* monoclinic CoHPO₃·H₂O [Pc]: r2SCAN+U+rVV10 computed energy band gap 3.75 eV
* tetragonal Y₂Ni₂Cd intermetallic [P4/mbm]: PBEsol computed energy band gap 0.00 eV
* orthorhombic BaGeN₂ [Cmce]: HSE06 computed energy band gap 3.47 eV
* trigonal tungsten nitride W₃₁N₄₈ [P3̄1m]: BEEF-vdW computed energy band gap 0.00 eV
* monoclinic CuZnAl₂Si₃BN₈ [Pc]: HSE06 computed energy band gap 4.14 eV
* orthorhombic KCa₂₃BiZr₃O₃₂ [Amm2]: r2SCAN0 computed energy band gap 5.15 eV
* MgAl2O4 spinel [Fd-3m]: an optimally tuned hybrid computed energy band gap 9.01 eV
* monoclinic TlSr₇Ag₈SiO₄(AsO₄)₇ [Cm]: r2SCANh computed energy band gap 2.35 eV